Formula  Space group  Case  Functional  Remark  Result
clean Ru(0001) surface  -  band of the wag of CH2 bonded to C and three Ru (one mode per cell) at the reacting site after the step ZnEt2 → ZnEt* + Et*, 1.0 nm² cell  DFT-PBEsol  not checked against measurements; the product may have lower forms  IIR per cell (E ⊥ surface) 0.1 km/mol
short-circuited HfN(111)/wz-Al0.75Y0.25N(0001)/HfN(111) heterostructure with each electrode terminated by its Hf plane  -  8 cation planes thick, ordered alloy with zigzag chains of the rarer cation, rock-salt HfN strained to fit the film, abrupt single-domain model  HSE06 band edges on the r²SCAN+rVV10 line-up  this method missed its lab check  n-type SBH (polarization away from the interface) 0.71 eV; electron injection barrier at the electrode to which the polarization points 1.21 eV; hole barrier height for polarization directed away from the interface 3.33 eV; p-type SBH (polarization into the interface) 2.83 eV
HfZrO4  Pc  Sr on Hf's site next to Ti on Hf's site, polar orthorhombic phase, Hf and Zr in alternate (001) planes, charge -1, spin 1/2, about C1 symmetry, nucleus: O with 1 O at 2.07 Å, 2 Zr at 2.15 to 2.40 Å and 2 Hf at 2.16 to 2.27 Å, 2.07 Å from the atom with the most spin  DFT-HSE06  this charge is never the stable one  p-orbital spin population in the atom's PAW sphere 0.314 electrons
wurtzite GaN  P63mc, no. 186  Mn_Ga-F_N associate, charge +2, spin 2, about Cs symmetry, nucleus: Ga with 4 N at 1.94 to 1.98 Å, 3.14 Å from the atom with the most spin, mean of 2 alike  r²SCAN on HSE06 geometries  the isotropic part lacks core polarization; in a test radical the isotropic part was over 25% off the all-electron value  ⁶⁹Ga isotropic hyperfine coupling 18.9 MHz; axial hyperfine coupling constant b of ⁶⁹Ga (with A∥ = a + 2b) 1.28 MHz
amorphous In-Ga-Zn-O (In:Ga:Zn = 4:2:3)  -  O atom (bonded to 2 In, 1 Ga and 1 Zn; 3.54 Å from the defect) at interstitial H (charge +1; as a hydroxyl; nearest metals In at 2.6 Å, In at 2.7 Å, In at 2.8 Å, In at 2.9 Å and Ga at 3.1 Å)  DFT-r2SCAN  such values missed their lab check; a learned potential made the glass  electric quadrupole coupling constant C_Q of the O-17 nucleus -3.24 MHz; η (EFG) 0.51
bilayer of GaSe-type Ga2SSe (Se-Ga-Ga-S from the bottom) on ZrS2 sliding from AbC AbbA to AbC BccB stacking  -  sites lettered from the bottom, anions in capitals, strained to a common lattice  HSE06-D3(BJ) on r²SCAN+rVV10 geometries  not checked against measurements  change in electrostatic potential difference across the slab (vacuum above minus vacuum below) -15.4 mV; magnitude of ΔP_2D/2 on switching (out-of-plane dipole per unit area) 0.068 pC/m
Sn diffusion along the Σ5 (310)[001] symmetric tilt grain boundary in fcc Rh  -  -  DFT-r2SCAN  this method missed its lab check  energy penalty for substitutional occupancy by Sn relative to its most stable state there 0.00 eV; relative energy of the substitutional Sn–vacancy pair on Rh sites, referenced to the most stable Sn state there 0.83 eV; ΔE of the Sn interstitial or interstitialcy vs. the most stable Sn configuration there 0.94 eV
β-Si3N4 (10-10) facet taken from the bare state to a loading of 4.5 adsorbed HBr per nm²  -  removal of one surface atom as NH3(g), 1.32 nm² cell  rev-vdW-DF2//r²SCAN+rVV10  not checked against measurements; a rebuilt layer, which a real surface needn't reach; an upper bound  lowest-energy removal cost among the sites examined, any ligands taken off the surface 6.47 eV
indium gallium oxide (amorphous, 3 In per 1 Ga)  -  In atom (bonded to 6 O; 3.90 Å from the defect) at an O vacancy (charge 0; the missing O was bonded to 4 In; nearest metals In at 1.7 Å, In at 2.2 Å, In at 2.4 Å, In at 2.8 Å and In at 3.3 Å)  LAK on r²SCAN geometries  such values missed their lab check, which had only other elements; a learned potential made the glass; it may ionize in a larger cell  QCC C_Q for In-115 -185 MHz
Al–N bond breaking in AlF2(H2O)-NHAl(OH)2(H2O) (AlN model cluster) by H2O2(aq) with its O–O bond retained  -  3 further explicit waters, etchant at 1 mol/L, a path on which the metal first binds the new group  r²SCAN-D4/SMD//B3LYP-D4  this method missed its lab check; includes the metal's uptake of water; the metal may hold too few waters; forms with a further bridge, which can be much lower, were left out  relative Gibbs energy of the pre-reactive complex (25 °C, separated reactants as zero) -29.8 kJ mol⁻¹; G_rel of the 1st TS (forming Al–O bond, 25 °C, zero at separated reactants) 1.3 kJ mol⁻¹; intermediate free energy referenced to the free reactants (bond not yet broken, entering group other than water bonded to the metal, 25 °C) -21.5 kJ mol⁻¹; ΔG‡ of the second TS (Al–N scission with H transfer, 25 °C) measured from the separated reactants 29.0 kJ mol⁻¹; product-complex free energy at 25 °C, referenced to the free reactants -64.8 kJ mol⁻¹
silicon (001) (clean, 2x1 reconstruction)  -  band of the rock of CH3 bonded to Ge (mixed with the scissor of GeH2 bonded to C and Si; the higher in wavenumber of 2 such; one mode per cell) at the reacting site after the step GeH3CH3(g) → GeH2CH3* + H* (at the two atoms of one dimer (bare Si and bare Si)), 2.4 nm² cell  rev-vdW-DF2  the product may have lower forms  harmonic vibrational frequency 845 cm^-1
first transition state in the aqueous oxidation of the Si-Ge bond of Si(OH)2F-GeH3 (a cluster model of SiGe) by H2O2  -  3 further explicit waters, etchant at 1 mol/L, multistep oxidation; at this point: Si-O forms and H transfer  ωB97M-V/SMD//B3LYP-D4  -  WBI of the Si–Ge bond to the leaving group 0.86; charge of the central Si in Knizia's intrinsic atomic orbital scheme 1.58 e; q_IAO(leaving Ge) 0.12 e; bond order (Wiberg) of the nascent Si–O bond 0.35